Calculations on As on N's site next to Mn on Ga's site in wurtzite GaN (space group P63mc) (charge 0, spin 2, about C3v symmetry, nucleus: Ga with 4 N at 1.92 to 1.96 Å, 3.26 Å from the atom with the most spin, mean of 6 alike) with PBEsol on HSE06 geometries (remark: the isotropic part lacks core polarization) yield a ⁶⁹Ga isotropic hyperfine coupling of 23.1 MHz and a ⁶⁹Ga anisotropic hyperfine parameter b (A∥ = a + 2b) of 1.15 MHz.